Sc$_3$MgCu$_4$ (Im$\bar{3}$m) | r2SCAN | average formation energy E$_f$ for a vacancy set 1.11 eV
Zr$_3$Ti$_7$Si$_6$ (P$\bar{6}$2m) | r2SCAN | average formation energy E$_f$ for a vacancy set 2.69 eV
Zr3Ni6Si2 (Im-3m) | r2SCAN | average formation energy E$_f$ for a vacancy set 1.98 eV
Mn5Si3-type Ti$_5$Si$_3$ | PBEsol | average formation energy E$_f$ for a vacancy set 2.62 eV
Dy4IrAl (F-43m) | r2SCAN | average formation energy E$_f$ for a vacancy set 1.56 eV
Sc$_2$Mo$_3$Si$_4$ (Pnma) | r2SCAN | average formation energy E$_f$ for a vacancy set 2.18 eV
Sm2BiSb (R-3m) | r2SCAN | average formation energy E$_f$ for a vacancy set 2.87 eV
Zr$_2$MoMnGe$_2$ (P$\bar{4}$m2) | r2SCAN | average formation energy E$_f$ for a vacancy set 2.36 eV
Ca$_4$AgZn$_3$ (Pmm2) | r2SCAN | average formation energy E$_f$ for a vacancy set 1.10 eV
Zr4CuAl7 (R-3m) | r2SCAN | average formation energy E$_f$ for a vacancy set 2.21 eV
Zr3NiSi3 (C2/m) | r2SCAN | average formation energy E$_f$ for a vacancy set 2.32 eV
FeAl$_4$ (C2/c) | r2SCAN | average formation energy E$_f$ for a vacancy set 1.30 eV